{"formula": "MoCuAl4", "sg": "I4/mmm", "xc": "PW91", "electronic density of states near the Fermi level (within about 0.4 eV) [states/eV per atom]": 0.176}
{"formula": "rhombohedral CuNi₂Co₂", "sg": "R-3m", "case": "(10-11) facet, 6.4 Å film", "xc": "r²SCAN+rVV10", "net magnetization [μ_B/atom]": 1.1}
{"formula": "monoclinic Al₅GaP₆", "sg": "Cm", "case": "neutral P-site vacancy (site 5 of 6), 36-atom cell, from the pure elements", "xc": "LDA", "remark": "doubtful: it includes the strain energy of another functional's geometry", "defect formation enthalpy ΔHf [eV]": 4.2}
{"formula": "monoclinic HgCd₃STeSe₂", "sg": "Cm", "xc": "PET-OMat-S+D3(BJ) (machine-learned potential)", "transverse acoustic velocity vT in polycrystalline form [km/s]": 1.478, "elastic Debye temperature θD [K]": 160.7}
{"formula": "alpha-ThSi2-type lanthanum disilicide", "case": "In at the Si position, 1 in 20", "xc": "r²SCAN+SOC", "remark": "doubtful: it includes the strain energy of another functional's geometry", "substitution energy [eV]": 0.4}
{"formula": "tolbachite (cupric chloride)", "sg": "C2/m", "case": "two-dimensional (2D) nanosheet, 2 layers", "xc": "PBE+D3(BJ)", "conduction band minimum below the vacuum level [eV]": 6.5}
{"formula": "triclinic SiGeS₂Se₂", "sg": "P1", "xc": "PBEsol", "theoretical bandgap energy [eV]": 1.4}
{"formula": "monoclinic Mg₂SiGeO₆", "sg": "Cm", "case": "neutral O-site vacancy (next to 1 Ge and 2 Mg), 30-atom cell", "xc": "PBE", "theoretical largest gap near EF [eV]": 3.404, "theoretical gap between the highest occupied and lowest unoccupied levels [eV]": 3.404}
{"formula": "Pb4I7Br", "case": "sheet", "xc": "LDA", "ionization potential (IP) [eV]": 6.5}
{"formula": "pyrite-type platinum diphosphide", "case": "(001) facet, 8.5 Å film", "xc": "PBEsol", "mean nearest-neighbour (NN) spacing [Å]": 2.236, "geometric slab thickness excluding atomic radii [Å]": 6.754, "smallest interatomic separation [Å]": 2.184}
{"formula": "hexagonal Mg₇Li", "sg": "P-6m2", "case": "neutral Mg-site vacancy (site 2 of 3), under +0.5% of biaxial strain in the (0001) plane, 48-atom cell, Li-rich", "xc": "PET-OMat-S (machine-learned potential)", "defect formation enthalpy ΔHf [eV]": 0.8}
{"formula": "Pd2GeSi", "sg": "Pmn21", "case": "(100) surface, 5.2 Å film", "xc": "r2SCAN", "work function Φ [eV]": 4.6}
{"formula": "hexagonal VZrS₄", "sg": "P-6m2", "case": "As at the S position (next to 3 Zr), under +1% of biaxial strain in the (0001) plane, 1 in 16", "xc": "PBE+D3(BJ)", "electronic density of states near the Fermi level (within about 0.4 eV) [states/eV per atom]": 0.559, "spin polarization P close to the Fermi level [%]": -13.66, "M_tot per cell [μB]": 3.258, "maximum local spin moment [μB]": 0.706}
{"formula": "orthorhombic ZnBe₃O₄", "sg": "Amm2", "case": "(110) facet, 3.9 Å film", "xc": "PBEsol", "conduction band minimum below the vacuum level [eV]": 3.1}
{"formula": "alpha-lithium aluminum oxide", "sg": "R-3m", "case": "Na at the Li position, 1 in 16", "xc": "LDA", "substitution energy [eV]": 1.2}
{"formula": "rhombohedral Zn₂Mg₃O₅", "sg": "R-3m", "case": "neutral Mg-site vacancy (site 1 of 2), 40-atom cell, from the pure elements", "xc": "PBEsol", "defect formation enthalpy ΔHf [eV]": 7.6}